Calculated properties

As2 Se3 (space group #12), F_i center
functional: DD-RSH-CAM
remark: a lower state may be missing; this method missed its lab check
trap level E_t − E_v (+/−): 0.32 eV
trap depth E_c − E_t (+/−): 0.61 eV

wurtzite CdSe (space group P63mc), As on Cd's site
functional: r2SCAN+rVV10 with HSE06 band edges + a polaron self-interaction correction
remark: spin-orbit coupling matters here, and is left out
trap level E_t − E_v (+/0): 1.44 eV
trap depth E_c − E_t (+/0): 0.15 eV

β-Ga2O3 (space group #12), N_O center, O site with Ga coordination number 3 and average bond distance 1.87 Å, supercell moment 0 μB for charge +1, 1 μB for charge 0
functional: DD-r2SCAN
trap level E_t − E_v (+/0): 2.01 eV
trap depth E_c − E_t (+/0): 3.53 eV

4H-SiC (space group #186), F_i center, lowest-energy structure taken separately for each charge
functional: HSE06
remark: not checked against measurements
trap level E_t − E_v (+/−): 0.94 eV
pressure coefficient of the (+1/-1) transition level relative to the valence band maximum: -4 meV/GPa
d(E_C − E_T)/dp, +1/-1 level: 6 meV/GPa

Al3 N4 Y1 (space group #8), Sb_Y center, ordered phase of the alloy
functional: r2SCAN with HSE06 band edges
remark: the host's gap may be too narrow
trap level E_t − E_v (2+/+): 2.54 eV
trap depth E_c − E_t (2+/+): 1.17 eV
trap level E_t − E_v (+/0): 2.79 eV
trap depth E_c − E_t (+/0): 0.92 eV

free-standing puckered SnSe ML with Sb at one Sn site
functional: r2SCAN+rVV10 + SOC
remark: the same atoms are lower as another defect; an unsure charge correction; such values missed their lab check
trap level E_t − E_v (−/2−): 1.77 eV
trap depth E_c − E_t (−/2−): -0.47 eV
vacuum-referenced (-1/-2) charge transition level: -2.88 eV

rhombohedral BaTiO3 (space group R3m), C on Ti's site
functional: DD-RSH-CAM
remark: a charge may not be stable; the carriers may be the host's own
trap level E_t − E_v (0/2−): 5.28 eV
trap depth E_c − E_t (0/2−): 0.02 eV

amorphous Si3N4 with one added Ni atom, mean of per-cell minimum-energy sites
functional: HSE06 on r2SCAN geometries
remark: not checked against measurements; a learned potential made the glass; the guest binds to a flaw of the glass in some cells; charge or spin leaves the guest in some cells
trap level E_t − E_v (0/−): 2.83 eV

rutile GeO2, Mg_i center
functional: DD-RSH-CAM + a hydrogenic model with r2SCAN's band mass
remark: a lower state may be missing; the host's gap may be too wide; this method missed its lab check
trap level E_t − E_v (2+/+): 5.15 eV
trap depth E_c − E_t (2+/+): 0.09 eV
trap level E_t − E_v (+/0): 5.21 eV
trap depth E_c − E_t (+/0): 0.02 eV

anatase TiO2 (space group I41/amd), Mg on Ti's site
functional: HSE06
remark: the host's gap is unsure
trap level E_t − E_v (4+/3+): 0.74 eV
trap depth E_c − E_t (4+/3+): 2.94 eV
trap level E_t − E_v (3+/+): 0.74 eV
trap depth E_c − E_t (3+/+): 2.94 eV

a vacancy of As beside a vacancy of As in free-standing monolayer arsenene (buckled honeycomb)
functional: rev-vdW-DF2
remark: a lower state was found; such values missed their lab check
trap level E_t − E_v (+/0): -1.20 eV
trap depth E_c − E_t (+/0): 2.76 eV
vacuum-referenced (+1/0) charge transition level: -6.69 eV
trap level E_t − E_v (0/−): 1.51 eV
trap depth E_c − E_t (0/−): 0.05 eV
vacuum-referenced (0/-1) charge transition level: -3.98 eV

alpha-Si3N4, As_N center, Wyckoff 6c, CN = 3 (Si), d_avg = 1.73 Å
functional: DD-RSH-CAM
remark: the carriers may be the host's own; a charge may not be stable
trap level E_t − E_v (4+/2+): 0.54 eV
trap depth E_c − E_t (4+/2+): 6.71 eV

monoclinic HfO2 (space group #14), Au_Hf center
functional: r2SCAN with HSE06 band edges
remark: spin-orbit coupling matters here, and is left out; less sure for a partly filled d or f shell; a charge may not be stable; the host's gap may be too narrow
trap level E_t − E_v (−/2−): 3.27 eV
trap depth E_c − E_t (−/2−): 2.41 eV
trap level E_t − E_v (2−/3−): 3.49 eV
trap depth E_c − E_t (2−/3−): 2.19 eV

O substituting for Bi in free-standing monolayer BiOCl
functional: dielectric-dependent range-separated hybrid r2SCAN
remark: the same atoms are lower as another defect; such values missed their lab check
trap level E_t − E_v (2+/0): 0.80 eV
trap depth E_c − E_t (2+/0): 4.13 eV
vacuum-referenced (+2/0) charge transition level: -8.01 eV

adsorbed H atom on suspended single-layer penta-PdS2
functional: r2SCAN+rVV10 + SOC
remark: such values missed their lab check
trap level E_t − E_v (+/0): 0.35 eV
trap depth E_c − E_t (+/0): 1.07 eV
vacuum-referenced (+1/0) charge transition level: -5.40 eV
trap level E_t − E_v (0/−): 1.00 eV
trap depth E_c − E_t (0/−): 0.42 eV
vacuum-referenced (0/-1) charge transition level: -4.75 eV

an extra Bi atom in organosilicate glass (SiCOH) with two methyl groups to three Si, mean over cells' lowest sites
functional: HSE06 on r2SCAN geometries
remark: not checked against measurements; the glass is a bond-switching model
trap level E_t − E_v (2+/+): 1.46 eV
trap level E_t − E_v (+/0): 3.31 eV
trap level E_t − E_v (0/−): 5.55 eV

2H-MoTe2 (space group #194), Ti_Mo center
functional: r2SCAN+rVV10 with HSE06 band edges
remark: less sure for a partly filled d or f shell; this method missed its lab check
trap level E_t − E_v (0/−): 0.43 eV
trap depth E_c − E_t (0/−): 0.76 eV
trap level E_t − E_v (−/2−): 0.73 eV
trap depth E_c − E_t (−/2−): 0.46 eV

In on S's site in free-standing monolayer 2H-MoS2
functional: rev-vdW-DF2
remark: such values missed their lab check
trap level E_t − E_v (+/0): 0.57 eV
trap depth E_c − E_t (+/0): 1.16 eV
vacuum-referenced (+1/0) charge transition level: -5.59 eV
trap level E_t − E_v (0/−): 1.56 eV
trap depth E_c − E_t (0/−): 0.17 eV
vacuum-referenced (0/-1) charge transition level: -4.60 eV

Zr_Hf in free-standing monolayer 1T-HfS2
functional: r2SCAN+rVV10
remark: the carrier is lower when delocalised; such values missed their lab check
trap level E_t − E_v (2+/0): -0.70 eV
trap depth E_c − E_t (2+/0): 2.32 eV
vacuum-referenced (+2/0) charge transition level: -7.41 eV

Al on Se's site in free-standing monolayer 2H-MoSe2
functional: dielectric-dependent range-separated hybrid r2SCAN
remark: such values missed their lab check
trap level E_t − E_v (+/0): 0.42 eV
trap depth E_c − E_t (+/0): 2.02 eV
vacuum-referenced (+1/0) charge transition level: -5.57 eV
trap level E_t − E_v (0/−): 1.40 eV
trap depth E_c − E_t (0/−): 1.04 eV
vacuum-referenced (0/-1) charge transition level: -4.59 eV

substitutional Pd on the W site in freestanding 2H-WSe2 monolayer
functional: HSE06
remark: such values missed their lab check
trap level E_t − E_v (+/0): 0.32 eV
trap depth E_c − E_t (+/0): 1.75 eV
vacuum-referenced (+1/0) charge transition level: -5.15 eV
trap level E_t − E_v (0/−): 1.37 eV
trap depth E_c − E_t (0/−): 0.70 eV
vacuum-referenced (0/-1) charge transition level: -4.10 eV

isolated N adatom on an unsupported hBN monolayer
functional: r2SCAN+rVV10 + SOC
remark: such values missed their lab check
trap level E_t − E_v (+/0): -0.18 eV
vacuum-referenced (+1/0) charge transition level: -6.22 eV
trap level E_t − E_v (0/−): 2.00 eV
vacuum-referenced (0/-1) charge transition level: -4.05 eV

In substituting for Si in free-standing monolayer MoSi2N4
functional: HSE06
remark: an unsure charge correction; such values missed their lab check
trap level E_t − E_v (−/2−): 2.86 eV
trap depth E_c − E_t (−/2−): -0.58 eV
vacuum-referenced (-1/-2) charge transition level: -2.93 eV

zinc-blende Si0.5Ge0.5 (space group #216), Rh_Si center, chemically ordered alloy, most stable configuration at every charge state
functional: r2SCAN
remark: the same atoms are lower as another defect; the spin is unsure; not checked against measurements
trap level E_t − E_v (0/−): 0.68 eV
pressure coefficient of the (0/-1) transition level relative to the valence band maximum: -6 meV/GPa
d(E_C − E_T)/dp, 0/-1 level: -12 meV/GPa